r2SCAN+rVV10 gives BeNiF6 (beryllium nickel fluoride) (space group Pbca, No. 61) a density of 3.15 g/cm³, an energy above competing phases of 24 meV/atom and a cohesive energy of 4.07 eV/atom.